Simulation summary

Calculations on monoclinic ordered Mg0.375Zn0.625S [Pm, #6] ((100) biaxial strain, ε = -1%) with LDA yield an average electron effective mass of 0.19 m₀.
Calculations on fcc Cu ((001) biaxial strain, ε = +2%) with PBEsol (remark: doubtful) yield an average in-plane stress (tensile positive) of 2.292 GPa.
Calculations on stannite-type CuZn2GaS4 (-0.75% [001] uniaxial strain) with r2SCANh yield a calculated lowest direct band-gap energy E_dir of 2.549 eV.
Calculations on hexagonal B2NP [P-6m2, #187] with rev-vdW-DF2 yield a volume per atom of 12 Å³ per atom.
Calculations on rhombohedral CrTiSiN [R3m, #160] ((0001) biaxial strain, ε = -1%) with MACE-MPA-0 (machine-learned potential) yield an E_strain of 1.646 meV atom⁻¹ and an average in-plane stress (tensile positive) of -2.293 GPa.
Calculations on orthorhombic titanium hafnium niobium oxide (TiHf2NbO8) [Pmmm, #47] with PET-OMat-S (machine-learned potential) (remark: without LO-TO splitting) yield a top zone-centre optical mode of 765 cm⁻¹.
With rev-vdW-DF2, we obtain for Zr4HfO10 [R-3m] (at 4 GPa) a calculated lowest direct band-gap energy E_dir of 3.914 eV.
Calculations on orthorhombic tantalum selenide (Ta2Se5) [Pmmn, #59] with HSE06@PBE yield a calculated lowest direct band-gap energy E_dir of 1.781 eV.
With r2SCAN, we obtain for monoclinic iron copper oxide (Fe11CuO16) [C2, #5] a net magnetic moment μ of 0.2 μB/atom.
Calculations on tetragonal magnesium gallium aluminum selenide (MgGaAlSe4) [I-4, #82] with SevenNet-0 (machine-learned potential) yield a formation enthalpy of -0.9 eV atom⁻¹.
Calculations on bixbyite In2O3 with HSE06 yield a calculated bandgap of 2.6 eV. Measurements on it find a band gap of 2.6 eV (cubic, indirect, forbidden).
With MACE-MPA-0 (machine-learned potential), we obtain for tetragonal Fe2CoNi intermetallic [P4/mmm, #123] ((001) biaxial strain, ε = -0.5%) a volume per atom of 12 Å³ per atom.